Computed values

rVV10 gives S3 Se5 Sn3 Zr1 in P3m1 a compression modulus of 35 GPa.

EAM (force field) predicts that Ag5 Cu1 in P-3m1 has a compression modulus of 109 GPa.

MACE-MPA-0+D3(BJ) (machine-learned potential) gives InGaSeTe in P3m1 a compression modulus of 28 GPa.

DFT (PBEsol) predicts that Cu1 Pd7 in Fm-3m has a compression modulus of 200 GPa.